DFT results

RhIr2 (Immm); r²SCAN; shear modulus G 215 GPa; Young's modulus E 535 GPa; Poisson ratio 0.24; mass per unit volume 19.2 g cm⁻³; bulk modulus 349 GPa; universal elastic anisotropy (A_U) 0.20
NaPSe4 (Ama2, #40); r2SCAN+rVV10; atomic volume 27.0 Å^3/atom
CaLa2Mg5 (I4/mmm); r²SCAN; bare plasma frequency ω_pl 3.03 eV; √⟨v_F²⟩ 3.58 ×10⁵ m/s; product of electrical resistivity ρ and carrier mean free path λ 21.2 ×10⁻¹⁶ Ω m²; min. plasma freq. 2.50 eV; maximum Drude plasma frequency 3.27 eV; ρλ product along the best axis 18.7 ×10⁻¹⁶ Ω m²
Pt2Cu3Ga8 intermetallic (Cmmm, #65); r²SCAN; bare plasma frequency ω_pl 6.17 eV; √⟨v_F²⟩ 8.87 ×10⁵ m/s; product of electrical resistivity ρ and carrier mean free path λ 12.2 ×10⁻¹⁶ Ω m²; min. plasma freq. 5.47 eV; maximum Drude plasma frequency 6.80 eV; ρλ product along the best axis 10.2 ×10⁻¹⁶ Ω m²
barium calcium palladium germanide (Ba2CaPd4Ge3) (P-4m2, #115); r²SCAN; DOS at the Fermi level 0.53 per eV per atom
HfNi4Zn (F-43m); r²SCAN (remark: metallic, and in good metals electrons carry most of the heat); B/G 2.39; longitudinal elastic wave velocity (v_l) 5.34 km s⁻¹; v_t 2.77 km s⁻¹; average speed of sound 3.10 km s⁻¹; Debye temp. 398 K; amorphous limit of the lattice thermal conductivity 1.1 W/(m·K)
barium neodymium cadmium selenide (Ba4Nd2Cd3Se10) (Cmc21, #36); r2SCAN+rVV10; ⟨V_Bader⟩(Ba) 27.4 Å3; ⟨V_Bader⟩(Nd) 20.0 Å3; ⟨V_Bader⟩(Cd) 20.7 Å3; ⟨V_Bader⟩(Se) 35.5 Å3
AlH2KMg3O12Si3 (P1, #1); r2SCAN shifted to the HSE06 gap; refractive index in the long-wavelength limit 1.56; high-frequency dielectric constant ε_∞ 2.43; index of refraction at 589 nm 1.57; long-wavelength birefringence 0.009; Δn(589 nm) 0.009; V-number 78 [experiment: AlH2KMg3O12Si3 (phlogopite, C2/m): refractive index = 1.6 (natural mica); AlH2KMg3O12Si3 (phlogopite, C2/m): size of the birefringence = 0.044]
Ba3Sr2Pd3 intermetallic (Cm, #8); r²SCAN; enthalpy of formation -0.41 eV atom⁻¹
Gd4S12Si3 (P21/c, #14); r²SCAN; ΔE_hull 0.0 meV/atom; cohesive energy per atom 5.07 eV atom⁻¹; mass per unit volume 4.08 g cm⁻³ [experiment: density = 4.185 g/cm³ (monoclinic, single crystal, calculated from X-ray cell)]
silver bismuth tin selenide (Ag2BiSnSe4) (R3m, #160); r²SCAN; imaginary part of the interband dielectric function at 0.5 eV 19; imaginary part of the interband dielectric function at 0.75 eV 13; imaginary part of the interband dielectric function at 1 eV 7.7; imaginary part of the interband dielectric function at 1.25 eV 4.8; imaginary part of the interband dielectric function at 1.5 eV 9.0; imaginary part of the interband dielectric function at 2 eV 26
Sr5Ca5Mg2 (C2/m); r²SCAN; enthalpy of formation 0.03 eV atom⁻¹
CaMg3Sn2 intermetallic (C2/m, #12); r²SCAN; zz component of the Ca electric-field-gradient tensor in its principal axis system 2.17 ×10²¹ V/m²; EFG asymmetry parameter η at the Ca site 0.13; Ca quadrupolar coupling magnitude 2.14 MHz; highest Ca NQR frequency 0.459 MHz
Sc5Au4Al intermetallic (P4/mmm, #123); r²SCAN; Fermi-level density of states g(E_F) in the presence of SOC 0.59 per eV per atom
RuRh2Zn (P4/mmm); r²SCAN; zz component of the Ru electric-field-gradient tensor in its principal axis system -3.77 ×10²¹ V/m²; EFG asymmetry parameter η at the Ru site 0.00; Ru quadrupolar coupling magnitude 42.0 MHz; highest Ru NQR frequency 12.6 MHz; zz component of the Rh electric-field-gradient tensor in its principal axis system 3.07 ×10²¹ V/m²; EFG asymmetry parameter η at the Rh site 0.00
thallium copper tin bromide (Tl2Cu2SnBr6) (C2/m, #12); r2SCAN+rVV10; conduction-band density-of-states effective mass 0.52 mₑ; effective density of states at the conduction band edge at room temperature 9.3e+18 cm^-3; energy distance from the lowest conduction band to the next 0.72 eV; hole mass 2.0 mₑ; density-of-states mass m_d* for holes 3.0 mₑ; valence-band effective DOS at room temperature 1.3e+20 cm^-3